Simulation summary

PBEsol ΔSCF on r²SCAN+rVV10 geometries run on hydroxylated α-cristobalite SiO2(101) (single silanols, 4.9 OH/nm²), N atom (in C6H15HfN2; bonded to 2 C and Hf) of the adsorbed product of the step O-Hf(NEtMe)3* → O-Hf(NEtMe)(NMeCHMe)* + HNEtMe (earlier: Hf(NEtMe)4 binds at O-H and loses NEtMe as HNEtMe), surface coverage 0.61 nm⁻² (remark: its lab check passed, but had no case like this; the product may have lower forms) finished: nitrogen 1s ionisation energy referred to the adsorbate-free surface's vacuum level after calibration against a single measured line = 402.74 eV